Computed values

Ag diffusion along the coincidence interface of Cu(111) with Ta-terminated trigonal Ta2N(0001), matched at 13:9 surface cells, rotated by 13.9°, Ta2N strained by -1.2% and -1.2% by GGA-PBEsol (remark: the same calculation in r2SCAN missed its lab check; an idealized interface) -> Ag_Cu–V_Cu pair migration barrier along [-101] 1.48 eV, Ag_Cu–V_Cu pair migration barrier along [1-21] 1.48 eV